Calculated properties

Q: What does r2SCAN meta-GGA give for MnFe2GaN4 (I-42m)?
A: The density ρ is 5.43 g cm⁻³, the cohesive energy E_c is 4.60 eV/atom and the DOS(E_F) is 0.201 per eV per atom.

Q: What does r2SCAN meta-GGA give for Nb3Fe2Pd (Fd-3m)?
A: The formation energy per atom is 0.10 eV/atom.